First-principles data

r²SCAN gives In1 Li2 Sn1 in Pmmn, no. 59 an average Bader volume of Li of 3.9 Å3, an average Bader volume of In of 32.9 Å3 and an average Bader volume of Sn of 39.3 Å3.

r²SCAN predicts that Pa3Hg in P4/mmm has a calculated electronic band gap of 0.00 eV.

r²SCAN predicts that Mg2Rh in I4/mmm has an average volume per atom of 16.9 Å³ per atom.

r²SCAN predicts that Al1 Cu1 Pd2 in I4/mmm, no. 139 has a formation energy of -0.64 eV atom⁻¹.

r²SCAN predicts that Au1 Eu2 Ge3 in Fmmm, no. 69 has a calculated electronic band gap of 0.00 eV.

r2SCAN shifted to the HSE06 gap gives Cs2 F8 K1 Pb1 in P2/m, no. 10 a refractive index in the long-wavelength limit of 1.48, a high-frequency dielectric constant of 2.20, a refractive index at a wavelength of 589 nm of 1.50, a zero-frequency electronic birefringence Δn(0) of 0.111, an optical anisotropy Δn (589 nm) of 0.131 and an Abbe coefficient of 37.

r²SCAN gives Al1 Au2 In1 Pd2 Ti2 in P-4m2, no. 115 a ħω_p of 3.79 eV, an rms electron group velocity at E_F of 4.16 ×10⁵ m/s, a ρ_0λ product of 15.3 ×10⁻¹⁶ Ω m², a lowest Drude plasma frequency of 3.30 eV, a ħω_p (max) of 4.01 eV and a resistivity × MFP along the best axis of 14.0 ×10⁻¹⁶ Ω m².

r²SCAN predicts that MoFeNi6 in P4/mmm has an unscreened Drude plasma frequency ħω_p of 3.04 eV, a minimum Drude plasma frequency over polarization directions of 2.90 eV, a plasmonic quality factor −ε_1/ε_2 at 633 nm of 0.23, an α_s (opaque sample) of 33 %, a T_lum (film thickness 10 nm) of 11 % and a bandwidth of hyperbolic dispersion of 0.00 eV.

r²SCAN gives Al1 B2 Ga1 Ta4 in P-6m2, no. 187 an electronic density of states N(E_F) with SO coupling of 0.22 per eV per atom.

r²SCAN gives Ga2 Ge2 Sr3 in Immm, no. 71 a closest Ga–Ga contact distance of 2.44 Å, a closest Ga–Ge contact distance of 2.55 Å and a closest Sr–Ga contact distance of 3.29 Å.

r²SCAN predicts that Bi1 Zr7 in Fm-3m, no. 225 has a per-atom electron population of the occupied Zr(4d) states of 3.1, a mean energy of the filled zirconium 4d states measured from the Fermi level of -1.36 eV, a per-atom electron population of the occupied Bi(6s) states of 1.6, a mean energy of the filled bismuth 6s states measured from the Fermi level of -11.71 eV, a per-atom electron population of the occupied Bi(6p) states of 3.6 and a mean energy of the filled bismuth 6p states measured from the Fermi level of -3.63 eV.

r²SCAN predicts that As1 Rh1 Y1 in Pnma, no. 62 has an average Bader volume of Y of 14.6 Å3, an average Bader volume of Rh of 20.0 Å3 and an average Bader volume of As of 20.6 Å3.

r2SCAN shifted to the HSE06 gap predicts that As6 O24 S1 Sr10 in P-3, no. 147 has a direct absorption onset at α = 1 μm⁻¹ of 4.70 eV, a calculated E_onset − E_g of 0.52 eV, a direct absorption onset at α = 10 μm⁻¹ of 6.03 eV, an α_direct at λ = 589 nm of 0.00 per μm and an ideal PCE at 0.5 μm absorber thickness (direct transitions only) of 0.0 %.

r²SCAN predicts that Al1 Ga3 Hf3 in Cmcm, no. 63 has a (ρλ)_max (worst transport axis) of 19.0 ×10⁻¹⁶ Ω m².

r²SCAN predicts that Nb5 W3 in P4/mmm, no. 123 has a (ρλ)_max (worst transport axis) of 10.8 ×10⁻¹⁶ Ω m².

r²SCAN gives Ir6 Rh5 V1 in Immm, no. 71 an imaginary dielectric function ε_2 (interband only) at 3 eV of 19 and an imaginary dielectric function ε_2 (interband only) at 5 eV of 5.3.